First-principles data

| compound | symmetry | system | functional | remark | result |
|---|---|---|---|---|---|
| orthorhombic Rh5Ti3 | No. 55 | at 600 K | r2SCAN meta-GGA | - | cubic forces at classical thermal displacements percent of harmonic 20; four phonon percent of heat carrying phonons scattering 10; tunnelling percent of conductivity 15 |
| orthorhombic CaCr2O4 (calcium chromite) | No. 62 | - | HSE06 hybrid DFT | - | electronic permittivity 4.59; refractive index 2.14; birefringence 0.098; reflectance below the gap 0.132; electronic polarisability 9.33 Å³ per formula unit |
| tetragonal Bi2DyO4Cl | No. 123 | at 300 K | r2SCAN meta-GGA | - | frequency below which heat is carried (50%) 59 cm-1; frequency below which heat is carried (90%) 310 cm-1 |
| Cu2ZnSnS4 | P-42m | - | r2SCAN + SOC | The undoped crystal's own electrons and holes change the coefficient by 10 μV/K or more up to 10¹⁸ per cm³ at 300 K, up to 10²⁰ at 600 K and up to 10²⁰ at 900 K, and the second set's often at heavier doping and lower temperature too. Those values, of which some even have their sign reversed, hang on the gap, and on giving electrons and holes the same relaxation time. r2SCAN usually makes a gap too narrow. HSE06 gives these bands a gap of 0.98 eV | undoped Seebeck coefficient (300 K) -142 μV/K; undoped Seebeck coefficient (600 K) -86 μV/K; undoped Seebeck coefficient (900 K) -68 μV/K |